Simulation summary

r2SCAN+rVV10 gives hexagonal niobium disulfide (NbS2) (space group P-6m2) a max. atomic-sphere spin moment m_s of 0.43 Bohr magnetons.
r2SCAN gives hexagonal Mg6In2Al (space group P-62m) a bandwidth of hyperbolic dispersion of 0.00 eV and an average interband ε₂ between 800 and 2500 nm of 53.
r2SCAN+U+rVV10 shifted to the HSE06 gap gives monoclinic Cs3CuMn2Cl9 (space group C2/m) a static index of refraction (electronic only) of 2.03, an ε_∞ of 4.14, a 589 nm refractive index of 2.55, an optical anisotropy Δn in the long-wavelength limit of 0.235, a refractive-index anisotropy at 589 nm of 1.494 and an E_onset (direct absorption, α = 1/μm) of 1.55 eV.
r2SCAN+rVV10 predicts that Sn2TeS3 (space group C2/m) has an elastic stiffness constant C44 of 40.0 GPa, an elastic stiffness constant C55 of 8.6 GPa, an elastic stiffness constant C66 of 8.3 GPa, an elastic stiffness constant C15 of 0.3 GPa, an elastic stiffness constant C25 of -0.8 GPa and an elastic stiffness constant C35 of 1.1 GPa.
r2SCAN predicts that tetragonal ordered BaAg2Ga1.5Al0.5 (space group P-4m2) has an unscreened plasma frequency of 4.21 eV, a square root of the mean-square Fermi velocity of 5.14 ×10⁵ m/s, a λ × ρ_0 of 15.4 ×10⁻¹⁶ Ω m², a lowest free-carrier plasma energy of 2.63 eV, a plasma frequency along the direction where it is highest of 4.81 eV and a resistivity–mean free path product along the best axis of 11.7 ×10⁻¹⁶ Ω m².
r2SCAN predicts that rhombohedral Fe3GaN (space group R-3m) has a volume of 11.1 Å^3/atom.
r2SCAN+rVV10 shifted to the HSE06 gap predicts that rhombohedral La6US12 (space group R-3) has a static index of refraction (electronic only) of 2.46, an ε_∞ of 6.05, a 589 nm refractive index of 2.69, an optical anisotropy Δn in the long-wavelength limit of 0.056, a refractive-index anisotropy at 589 nm of 0.078 and an E_onset (direct absorption, α = 1/μm) of 2.43 eV.
r2SCAN gives cubic Laves phase dysprosium dialuminide a volume of 20.0 Å^3/atom.
r2SCAN predicts that tetragonal HfRh2Ir (space group P4/mmm) has an E_f of -0.80 eV/atom.
r2SCAN predicts that La3Ag4In2 (space group C2/m) has a distance between the nearest silver and indium atoms of 2.82 Å, a closest Ag–Ag contact distance of 2.83 Å and a distance between the nearest lanthanum and silver atoms of 3.21 Å.
r2SCAN predicts that GeNb3O6 (space group P63/mcm) has a Ge 4s orbital occupancy per atom of 1.8, a centre of gravity of the occupied Ge 4s states with respect to the Fermi energy of -6.42 eV, a Ge 4p orbital occupancy per atom of 1.0, a centre of gravity of the occupied Ge 4p states with respect to the Fermi energy of -5.28 eV, a Nb 4d orbital occupancy per atom of 3.2 and a centre of gravity of the occupied Nb 4d states with respect to the Fermi energy of -3.32 eV.
r2SCAN gives ZrIr2Zn (space group P4/mmm) a Zr 4d contribution to N(E_F) in states per eV per Zr atom of 0.20, an Ir 5d contribution to N(E_F) in states per eV per Ir atom of 0.15 and a Zn 3d contribution to N(E_F) in states per eV per Zn atom of 0.013.
r2SCAN predicts that Sr2Rh4Sn3 (space group Cmce) has a Sr 4d contribution to N(E_F) in states per eV per Sr atom of 0.24, a Rh 4d contribution to N(E_F) in states per eV per Rh atom of 0.44, a Sn 5s contribution to N(E_F) in states per eV per Sn atom of 0.054 and a Sn 5p contribution to N(E_F) in states per eV per Sn atom of 0.32.
r2SCAN shifted to the HSE06 gap gives NaAlO2 (space group P41212) an E_onset (direct absorption, α = 1/μm) of 6.30 eV, a calculated energy difference ΔE (absorption onset minus band gap) of 0.84 eV, an E_onset (direct absorption, α = 10/μm) of 6.74 eV, an absorption coefficient at 589 nm from direct transitions of 0.00 per μm and an ideal solar conversion efficiency of a 0.5 micron thick PV cell without phonon-assisted absorption of 0.0 %.
r2SCAN gives monoclinic Ti2Mn2C3 (space group C2/m) an average volume of titanium atoms by Bader partitioning of 8.6 Å^3, an average volume of manganese atoms by Bader partitioning of 11.3 Å^3 and an average volume of carbon atoms by Bader partitioning of 11.4 Å^3.
r2SCAN+rVV10 predicts that monoclinic TiGeTe6 (space group C2/m) has an elastic stiffness constant C46 of -3.4 GPa.